When InScAl2N4 (space group R-3m) is calculated with DFT-PBEsol, the bulk modulus K is 224 GPa.

When MoPdSi2 (space group P4/mmm) is calculated with DFT-PBEsol, the bulk modulus K is 199 GPa.

When K2SrC2O6 (space group R-3m) is calculated with DFT-PBEsol, the bulk modulus K is 47 GPa.

When Ca3TlCd2 (space group P-3m1) is calculated with PET-OMAD-S (machine-learned potential), the bulk modulus K is 35 GPa.

When AlNbO4 (space group C2/c) is calculated with PET-OMAD-S (machine-learned potential), the bulk modulus K is 223 GPa.

We ran DFT-PBEsol on Heusler ScNi2Sn (space group Fm-3m) and found that its bulk modulus K is 144 GPa.

When YTiSn (space group P4/nmm) is calculated with PET-OMat-S (machine-learned potential), the bulk modulus K is 72 GPa.

When CsCl-type PdMg (space group Pm-3m) is calculated with DFT (r2SCAN), the bulk modulus K is 103 GPa.

When CaF2 (space group Fm-3m) (at 16 GPa) is calculated with PET-OMAD-S (machine-learned potential), the bulk modulus K is 159 GPa. As measured, CaF2 (fluorite, Fm-3m) at ambient pressure has a bulk modulus of 84.5 GPa (298 K, adiabatic, from single-crystal elastic constants, pulse ultrasonic).

We ran DFT (r2SCAN) on LuNi2 Laves phase (space group Fd-3m) and found that its bulk modulus K is 143 GPa.

We ran DFT-PBEsol on InGaN2 (space group R3m) (+0.5% uniaxial strain along [0001]) and found that its bulk modulus K is 153 GPa.

When InAlN2 (space group R3m) (-1% biaxial strain in the (0001) plane) is calculated with DFT-PBEsol, the bulk modulus K is 172 GPa.